At the r²SCAN level, Zr₄BN₂ [Cmcm] shows a ρph(300 K) along the best-conducting direction (r2SCAN, SOC-corrected where applicable) of 37.46 μΩ·cm.
According to r²SCAN, Ti₆ON₂ [Pnnm] (spin-orbit: if heavy) has a ρph(300 K) along the best-conducting direction (r2SCAN, SOC-corrected where applicable) of 19.12 μΩ·cm, a resistivity along the most resistive direction divided by that along the least resistive (r²SCAN, any spin-orbit correction included) of 2.58, an electrical resistivity due to phonon scattering at 77 K in the Ziman approximation, using r2SCAN with any correction for spin-orbit interaction of 2.14 μΩ·cm, a r2SCAN phonon-limited temperature coefficient of resistivity α at 300 K with any correction for spin-orbit coupling of 0.447 % per K, a τ_Drude (300 K, r2SCAN, SOC-corrected where applicable) of 16.8 fs and a plasma frequency (r2SCAN, with any SOC correction) of 3.04 eV.
At the r²SCAN level, ScZr₂N₃ [Immm] shows a ρph(300 K) along the best-conducting direction (r2SCAN, SOC-corrected where applicable) of 11.63 μΩ·cm.
At the r²SCAN level, B2 NiSi [Pm-3m] shows a ρph(300 K) along the best-conducting direction (r2SCAN, SOC-corrected where applicable) of 19.46 μΩ·cm.
At the r²SCAN level, B20 RhGe [P2₁3] shows a ρph(300 K) along the best-conducting direction (r2SCAN, SOC-corrected where applicable) of 56.57 μΩ·cm.
At the r²SCAN level, Ca₄Mg₃In [R-3m] shows a ρph(300 K) along the best-conducting direction (r2SCAN, SOC-corrected where applicable) of 18.30 μΩ·cm.
At the r²SCAN level, InZr4N3 [P63/mmc] shows a ρph(300 K) along the best-conducting direction (r2SCAN, SOC-corrected where applicable) of 60.95 μΩ·cm.
At the r²SCAN level, Sc₆AsS₃ [C2/m] (spin-orbit: if heavy) shows a ρph(300 K) along the best-conducting direction (r2SCAN, SOC-corrected where applicable) of 27.92 μΩ·cm, a resistivity along the most resistive direction divided by that along the least resistive (r²SCAN, any spin-orbit correction included) of 1.77, an electrical resistivity due to phonon scattering at 77 K in the Ziman approximation, using r2SCAN with any correction for spin-orbit interaction of 4.33 μΩ·cm, a r2SCAN phonon-limited temperature coefficient of resistivity α at 300 K with any correction for spin-orbit coupling of 0.379 % per K, a τ_Drude (300 K, r2SCAN, SOC-corrected where applicable) of 22.8 fs and a plasma frequency (r2SCAN, with any SOC correction) of 2.50 eV.
At the r²SCAN level, Ti₄Ni₂P₃ [Amm2] shows a ρph(300 K) along the best-conducting direction (r2SCAN, SOC-corrected where applicable) of 54.18 μΩ·cm.
At the r²SCAN level, Sc₄GaS₃ [I4/mmm] shows a ρph(300 K) along the best-conducting direction (r2SCAN, SOC-corrected where applicable) of 23.45 μΩ·cm.
According to r²SCAN, Al₈Si [I4/mmm] has a ρph(300 K) along the best-conducting direction (r2SCAN, SOC-corrected where applicable) of 4.33 μΩ·cm.
At the r²SCAN level, Cu₂TiAl [Fm-3m] shows a ρph(300 K) along the best-conducting direction (r2SCAN, SOC-corrected where applicable) of 15.46 μΩ·cm.
According to r²SCAN, Sc₅Si₃ [P6₃/mcm] has a ρph(300 K) along the best-conducting direction (r2SCAN, SOC-corrected where applicable) of 87.27 μΩ·cm.
According to r²SCAN, Sc₈C₂N₃ [C2/m] has a ρph(300 K) along the best-conducting direction (r2SCAN, SOC-corrected where applicable) of 24.10 μΩ·cm.
According to r²SCAN, Y3AsSe2 [Immm] has a ρph(300 K) along the best-conducting direction (r2SCAN, SOC-corrected where applicable) of 18.79 μΩ·cm.
At the r²SCAN level, Ti₂Ni₂In [P4₂/mnm] shows a ρph(300 K) along the best-conducting direction (r2SCAN, SOC-corrected where applicable) of 34.09 μΩ·cm and a density × phonon-limited electrical resistivity at 300 K of 450.3 μΩ cm g/cm³.
At the r²SCAN level, LaGe [Pnma] (spin-orbit: if heavy) shows a ρph(300 K) along the best-conducting direction (r2SCAN, SOC-corrected where applicable) of 51.44 μΩ·cm, a resistivity along the most resistive direction divided by that along the least resistive (r²SCAN, any spin-orbit correction included) of 2.43, an electrical resistivity due to phonon scattering at 77 K in the Ziman approximation, using r2SCAN with any correction for spin-orbit interaction of 15.26 μΩ·cm, a r2SCAN phonon-limited temperature coefficient of resistivity α at 300 K with any correction for spin-orbit coupling of 0.349 % per K, a τ_Drude (300 K, r2SCAN, SOC-corrected where applicable) of 6.7 fs and a plasma frequency (r2SCAN, with any SOC correction) of 3.02 eV.
At the r²SCAN level, Zr₆N [P-31m] shows a ρph(300 K) along the best-conducting direction (r2SCAN, SOC-corrected where applicable) of 78.29 μΩ·cm.
According to r²SCAN, Cu₃SiS₄ [I-42m] has a ρph(300 K) along the best-conducting direction (r2SCAN, SOC-corrected where applicable) of 58.01 μΩ·cm.
According to r²SCAN, TiNb₃C₄ [Cmmm] has a ρph(300 K) along the best-conducting direction (r2SCAN, SOC-corrected where applicable) of 22.47 μΩ·cm.
According to r²SCAN, Li₈Cd₃ [R-3m] has a ρph(300 K) along the best-conducting direction (r2SCAN, SOC-corrected where applicable) of 19.60 μΩ·cm.
At the r²SCAN level, Zr₂CdN [P6₃/mmc] shows a ρph(300 K) along the best-conducting direction (r2SCAN, SOC-corrected where applicable) of 20.69 μΩ·cm.
At the r²SCAN level, Sc6N5 [C2/m] shows a ρph(300 K) along the best-conducting direction (r2SCAN, SOC-corrected where applicable) of 16.03 μΩ·cm.
At the r²SCAN level, SrNiAl4 [Pmma] shows a ρph(300 K) along the best-conducting direction (r2SCAN, SOC-corrected where applicable) of 22.71 μΩ·cm.